Computed values

Q: What does r2SCAN give for the Σ5 (310)[001] symmetric tilt GB in CsCl-type RuAl with Zn on Al sites (solute coverage 1.18 atoms/nm²)?
A: The nearest-neighbour Zn–Al spacing (minimum) is 2.53 angstrom, the nearest-neighbour Zn–Ru spacing (minimum) is 2.54 angstrom, the Bader charge on the zinc solute is 0.11 e and the change in grain boundary normal expansion with respect to the clean boundary is 0.00 angstrom.